DFT results

AM05 run on VTaCSi [R3m] finished: density of electronic states g(E) within roughly 0.2 eV on either side of the Fermi level = 0.882 states/eV per atom, mean Fermi velocity ⟨vF⟩ = 3.510 10⁵ m/s
PBE run on WTiO4 [Cmmm], +2.4% [001] uniaxial strain, lateral dimensions fixed finished: density of electronic states g(E) within roughly 0.2 eV on either side of the Fermi level = 0.690 states/eV per atom, energy difference ΔE with respect to the unstrained lattice = 6.900 meV atom⁻¹, uniaxial stress (tension positive) = 8.425 GPa
r²SCAN run on CoZrNi2Si4 [Pm], at the lattice parameters of CoPtNi2Si4 finished: density of electronic states g(E) within roughly 0.2 eV on either side of the Fermi level = 0.347 states/eV per atom
PBEsol run on PbRuO3 [Pm-3m] finished: density of electronic states g(E) within roughly 0.2 eV on either side of the Fermi level = 0.624 states/eV per atom, spin polarization ratio near the Fermi energy = -1.49 %, maximum local spin moment = 0.674 μ_B
PBE run on Mo3Fe3Al2C2 [P-4m2], 8 GPa finished: density of electronic states g(E) within roughly 0.2 eV on either side of the Fermi level = 0.795 states/eV per atom, spin polarization ratio near the Fermi energy = -18.16 %, maximum local spin moment = 1.598 μ_B
PBE run on IrAl [Pnma], on the lattice of IrSi finished: density of electronic states g(E) within roughly 0.2 eV on either side of the Fermi level = 0.480 states/eV per atom
revTPSS run on ordered Nb0.25Ta0.75Si [Pmmm] finished: density of electronic states g(E) within roughly 0.2 eV on either side of the Fermi level = 0.403 states/eV per atom
revTPSS run on WMo6 [R-3] finished: density of electronic states g(E) within roughly 0.2 eV on either side of the Fermi level = 0.594 states/eV per atom
rev-vdW-DF2 run on SnMgSSe [P-6m2], 4 GPa finished: density of electronic states g(E) within roughly 0.2 eV on either side of the Fermi level = 0.324 states/eV per atom
WC run on hexagonal NiSb finished: density of electronic states g(E) within roughly 0.2 eV on either side of the Fermi level = 0.506 states/eV per atom, mean Fermi velocity ⟨vF⟩ = 6.102 10⁵ m/s
r²SCAN run on V2NbCN2 [Pm] finished: density of electronic states g(E) within roughly 0.2 eV on either side of the Fermi level = 0.223 states/eV per atom
PBE run on Pb3HgTaP4 [P-43m], 8 GPa finished: density of electronic states g(E) within roughly 0.2 eV on either side of the Fermi level = 0.415 states/eV per atom
PBE run on MnFe2Co [Pmmm], under uniaxial strain of -2.25% in the [100] direction finished: density of electronic states g(E) within roughly 0.2 eV on either side of the Fermi level = 0.939 states/eV per atom, mean Fermi velocity ⟨vF⟩ = 2.624 10⁵ m/s, spin polarization ratio near the Fermi energy = 53.96 %, maximum local spin moment = 2.497 μ_B, energy difference ΔE with respect to the unstrained lattice = 3.016 meV atom⁻¹, uniaxial stress (tension positive) = -4.092 GPa
r2SCAN+rVV10 run on InBi [P4/nmm] (remark: doubtful) finished: density of electronic states g(E) within roughly 0.2 eV on either side of the Fermi level = 0.223 states/eV per atom
PBE+D3(BJ) run on SbNbS4 [P-6m2], (0001) plane strained biaxially by +2% finished: density of electronic states g(E) within roughly 0.2 eV on either side of the Fermi level = 0.708 states/eV per atom
PBE run on Ti5NiBSi2 [Amm2], (001) plane strained biaxially by +2% finished: density of electronic states g(E) within roughly 0.2 eV on either side of the Fermi level = 0.932 states/eV per atom
PBE run on Mg2AgSn2 [I41/amd], +1.5% biaxial strain in the (100) plane finished: density of electronic states g(E) within roughly 0.2 eV on either side of the Fermi level = 0.416 states/eV per atom
GFN1-xTB (tight binding) run on Mo2S3 [P2_1/m], (100) plane strained biaxially by -1.2% (remark: doubtful: it relaxed to a cell whose proportions differ from the given one's by over 8%) finished: density of electronic states g(E) within roughly 0.2 eV on either side of the Fermi level = 0.252 states/eV per atom, energy difference ΔE with respect to the unstrained lattice = 2.117 meV atom⁻¹, avg. in-plane stress (+ = tension) = -1.438 GPa
PBEsol run on WAs2 [C2/m] finished: density of electronic states g(E) within roughly 0.2 eV on either side of the Fermi level = 0.412 states/eV per atom
PBEsol run on WMo [P2/m], +3% biaxial strain in the (001) plane finished: density of electronic states g(E) within roughly 0.2 eV on either side of the Fermi level = 0.554 states/eV per atom, energy difference ΔE with respect to the unstrained lattice = 41.64 meV atom⁻¹, avg. in-plane stress (+ = tension) = 13.64 GPa
PBEsol run on BaAl2 [Fd-3m], at the lattice parameters of CaAl2 finished: density of electronic states g(E) within roughly 0.2 eV on either side of the Fermi level = 0.498 states/eV per atom, GH = 51.58 GPa, polycrystalline Young's modulus (Hill) = 129.3 GPa, elastic stiffness coefficient c11 = 154.1 GPa, elastic stiffness coefficient c12 = 54.12 GPa, elastic stiffness coefficient c44 = 52.68 GPa
PBE run on RhPt3Al6 [P3m1] finished: density of electronic states g(E) within roughly 0.2 eV on either side of the Fermi level = 0.261 states/eV per atom
revPBE run on VMo2TaC4 [R3m], (10-10) plane strained biaxially by -4.5% finished: density of electronic states g(E) within roughly 0.2 eV on either side of the Fermi level = 0.486 states/eV per atom
AM05 run on NbCrP8 [C2] finished: density of electronic states g(E) within roughly 0.2 eV on either side of the Fermi level = 0.272 states/eV per atom
PBE run on AuTe2I [Pmma], +3% shear, axes [010] and [100] (remark: doubtful) finished: density of electronic states g(E) within roughly 0.2 eV on either side of the Fermi level = 0.148 states/eV per atom
PBE+SOC run on ordered Zr0.5Hf0.5N [P-6m2], at the lattice parameters of ZrTiN2 finished: density of electronic states g(E) within roughly 0.2 eV on either side of the Fermi level = 0.231 states/eV per atom
optB86b-vdW run on CoVSi2 [P4/mmm] finished: density of electronic states g(E) within roughly 0.2 eV on either side of the Fermi level = 0.873 states/eV per atom, mean Fermi velocity ⟨vF⟩ = 1.961 10⁵ m/s
revPBE run on Fe3Co2Pd [Cmmm] finished: density of electronic states g(E) within roughly 0.2 eV on either side of the Fermi level = 0.940 states/eV per atom, spin polarization ratio near the Fermi energy = -71.85 %, maximum local spin moment = 2.951 μ_B
PBEsol run on CuGaSe2 [P4/mmm] finished: density of electronic states g(E) within roughly 0.2 eV on either side of the Fermi level = 0.401 states/eV per atom, mean Fermi velocity ⟨vF⟩ = 7.590 10⁵ m/s, energy relative to the I-42d phase = 201.7 meV atom⁻¹
r²SCAN run on antiperovskite Lu3InN finished: density of electronic states g(E) within roughly 0.2 eV on either side of the Fermi level = 0.382 states/eV per atom
PBE run on ordered Nb0.5Ta0.5Mo [Fm-3m] finished: density of electronic states g(E) within roughly 0.2 eV on either side of the Fermi level = 0.622 states/eV per atom, mean Fermi velocity ⟨vF⟩ = 7.574 10⁵ m/s
PBE run on Pb3Si5 [P3m1], at the lattice parameters of Pb3Ge5 finished: density of electronic states g(E) within roughly 0.2 eV on either side of the Fermi level = 0.304 states/eV per atom